Q: What does DFT (PBEsol) give for Hf2CN (space group R-3m, No. 166) (+2% biaxial strain in the (11-20) plane)?
A: The density of states within about 0.2 eV of the Fermi level is 0.231 states/eV per atom, the mean Fermi velocity is 8.826 10⁵ m/s, the energy relative to the unstrained cell is 16.46 meV/atom and the mean in-plane stress, positive in tension is 11.01 GPa.

Q: What does DFT (r2SCAN) give for W6PtPd (space group P4/mmm)?
A: The density of states within about 0.2 eV of the Fermi level is 0.713 states/eV per atom.

Q: What does DFT (PBEsol) give for La2NiSiSe6 (space group P4/mmm, No. 123)?
A: The density of states within about 0.2 eV of the Fermi level is 0.405 states/eV per atom.

Task: estimate the DFT (PBE) result for CdZrH6 (space group R-3m, No. 166).
Answer: density of states within about 0.2 eV of the Fermi level 0.146 states/eV per atom

Q: What does DFT (PBEsol) give for MnFePtNi5 (space group P4/mmm)?
A: The density of states within about 0.2 eV of the Fermi level is 0.803 states/eV per atom, the spin polarisation near the Fermi level is -28.92 % and the largest spin moment on one atom is 3.174 μB.

Task: estimate the optB88-vdW result for RuCo3 (space group R-3m, No. 166) (-2% biaxial strain in the (0001) plane).
Answer: density of states within about 0.2 eV of the Fermi level 1.352 states/eV per atom, mean Fermi velocity 3.143 10⁵ m/s, spin polarisation near the Fermi level -28.60 % and largest spin moment on one atom 1.525 μB

Task: estimate the DFT (r2SCAN) result for In2NSb (space group P-4m2, No. 115) (at 3 GPa).
Answer: density of states within about 0.2 eV of the Fermi level 0.378 states/eV per atom and mean Fermi velocity 4.778 10⁵ m/s

Q: What does DFT (PBEsol) give for LaB2C2 (space group P4/mbm, No. 127) (+1% uniaxial strain along [110])?
A: The density of states within about 0.2 eV of the Fermi level is 0.195 states/eV per atom, the energy relative to the unstrained cell is 1.369 meV/atom and the uniaxial stress, positive in tension is 4.160 GPa.

Task: estimate the DFT (PBEsol) result for PtNi2 (space group P-3m1, No. 164).
Answer: density of states within about 0.2 eV of the Fermi level 1.641 states/eV per atom, mean Fermi velocity 2.770 10⁵ m/s, spin polarisation near the Fermi level -75.69 % and largest spin moment on one atom 0.776 μB

Q: What does r²SCAN+rVV10 give for HfMoS3Te (space group P3m1, No. 156)?
A: The density of states within about 0.2 eV of the Fermi level is 0.529 states/eV per atom.

Q: What does DFT (PBEsol) give for SnGeSi (space group P-3m1, No. 164) (-1.5% uniaxial strain along [11-20])?
A: The density of states within about 0.2 eV of the Fermi level is 0.061 states/eV per atom.

Task: estimate the WC result for PtCu6 (space group R-3m, No. 166) (-1% biaxial strain in the (0001) plane).
Answer: density of states within about 0.2 eV of the Fermi level 0.330 states/eV per atom

Q: What does DFT (PBE) give for Ge4PbC3 (space group P3m1, No. 156) (on the lattice of Ge4SnC3)?
A: The density of states within about 0.2 eV of the Fermi level is 0.213 states/eV per atom.

Q: What does r²SCAN+SOC give for Al2NAs (space group P3m1, No. 156) (remark: doubtful: the k-mesh, or the interpolation on it, may be too coarse)?
A: The density of states within about 0.2 eV of the Fermi level is 0.227 states/eV per atom.

Task: estimate the DFT (PBEsol) result for ordered W0.5Mo0.5O3 (space group P4/mmm, No. 123) (at 2.5 GPa).
Answer: density of states within about 0.2 eV of the Fermi level 0.083 states/eV per atom

Task: estimate the DFT-LDA result for ScVMo2 (space group P2/m, No. 10) (+3% biaxial strain in the (010) plane, other dimensions held).
Answer: density of states within about 0.2 eV of the Fermi level 1.066 states/eV per atom and mean Fermi velocity 3.509 10⁵ m/s

Task: estimate the WC result for FeCoNiPb (space group F-43m, No. 216).
Answer: density of states within about 0.2 eV of the Fermi level 1.273 states/eV per atom, mean Fermi velocity 2.030 10⁵ m/s, spin polarisation near the Fermi level -66.39 % and largest spin moment on one atom 3.018 μB

Q: What does DFT (r2SCAN) give for Ga4N3P (space group P3m1, No. 156)?
A: The density of states within about 0.2 eV of the Fermi level is 0.044 states/eV per atom.

Q: What does DFT (PBE) give for titanium monosilicide (space group Cmmm, No. 65) (-2.4% uniaxial strain along [001], other dimensions held)?
A: The density of states within about 0.2 eV of the Fermi level is 0.600 states/eV per atom and the uniaxial stress, positive in tension is -6.516 GPa.

Q: What does r²SCAN+rVV10 give for In2SbCl (space group R-3m)?
A: The density of states within about 0.2 eV of the Fermi level is 0.432 states/eV per atom.

Q: What does DFT (PBEsol) give for Zr5Al2C3 (space group R-3m, No. 166) (-1.6% biaxial strain in the (11-20) plane)?
A: The density of states within about 0.2 eV of the Fermi level is 0.313 states/eV per atom, the energy relative to the unstrained cell is 8.192 meV/atom and the mean in-plane stress, positive in tension is -5.188 GPa.

Task: estimate the vdW-DF result for Ti3Se2Te4 (space group P3m1, No. 156) (+1.5% uniaxial strain along [11-20]).
Answer: density of states within about 0.2 eV of the Fermi level 0.400 states/eV per atom

Q: What does DFT (PBE) give for ZrWC2 (space group P-6m2, No. 187)?
A: The density of states within about 0.2 eV of the Fermi level is 0.634 states/eV per atom and the mean Fermi velocity is 3.078 10⁵ m/s.

Task: estimate the DFT-LDA result for C15 ZrMn2 (spins ferromagnetic).
Answer: density of states within about 0.2 eV of the Fermi level 1.205 states/eV per atom, spin polarisation near the Fermi level 33.80 % and largest spin moment on one atom 0.727 μB